Simulation summary

Task: estimate the HSE06 hybrid DFT result for KPZn [No. 194].
Answer: calculated minimum vertical gap between the valence and conduction bands 1.67 eV

Task: estimate the Meep, on r²SCAN+U with the gap of HSE06 result for LiMnVO4 [Cmcm].
Answer: ER of the wire-grid polarizer (WGP) at 193 nm 31.8 dB and wire grid polarizer transmission (193 nm) 31 %

Task: estimate the Boltzmann equation in PBEsol result for Ca2Ga2O5 [No. 61] (temperature: 300).
Answer: average lattice thermal conductivity at 300 K from the Boltzmann transport equation (PBEsol) 2.18 W/mK, average fractional linewidth Γ/ω at T = 300 K from the phonon BTE with PBEsol force constants 3.65 % and coherence fraction κC/κL at 300 K (PBEsol, BTE) 36.88 %

Q: What does r²SCAN+rVV10 give for the GeSb3Se6(01-15) surface [No. 146]?
A: The surface formation energy is 0.29 J/m2.

Q: What does HSE06 hybrid DFT give for CdCu2GeS2Te2 [No. 5]?
A: The calculated bandgap is 1.05 eV.

Task: estimate the r2SCAN meta-GGA result for InS4Sc8 [No. 87].
Answer: resistivity ρ at 300 K 53.8 micro-ohm cm

Q: What does r2SCAN meta-GGA give for BeCaTe2 [No. 122]?
A: The volume per atom is 28.9 A^3/atom.

Q: What does r2SCAN meta-GGA give for Sr2Ge3 [Cmcm]?
A: The heat of formation is -0.57 eV per atom.

Q: What does r²SCAN+rVV10 give for Sc2GeTe4 [C2/m] (temperature: 300)?
A: The lattice contribution to the c-axis thermal conductivity at 300 K from Boltzmann transport theory at the r2SCAN level is 1.34 W/mK.

Q: What does r2SCAN meta-GGA give for Ge5Ni3Sr2 [No. 72]?
A: The volume per atom is 17.8 A^3/atom.

Task: estimate the derived from AMSET without the carriers' screening of phonons (r²SCAN's bands fitted to HSE06's, with spin-orbit coupling), and from the phonons' Boltzmann equation (r²SCAN) result for S2SeZn3 [No. 9].
Answer: peak p-type ZT at 900 K with the lattice thermal conductivity scaled from 300 K 0.248

Task: estimate the Boltzmann equation in r²SCAN+U result for alpha-Cu3O8V2 [No. 2].
Answer: proportion of κ_lat due to intermode phonon tunnelling at 300 K (Boltzmann transport, r²SCAN+U) 15.01 % and mean relative phonon linewidth at 300 K (BTE, r2SCAN+U) 3.93 %

Task: estimate the r2SCAN meta-GGA result for C3GeTi4 [No. 194].
Answer: volume per atom 11.7 A^3/atom

Q: What does isotropic Eliashberg theory in r²SCAN give for C2NbZr2 [No. 12]?
A: The Tc (iso. Eliashberg, r2SCAN, incl. any SOC correction) is 0.6 K.

Task: estimate the r²SCAN+rVV10 result for AlH5Mg [No. 20].
Answer: K0 52 GPa

Task: estimate the r2SCAN meta-GGA result for the N2Sc2Zr(011) surface [No. 71].
Answer: workfunction 3.19 eV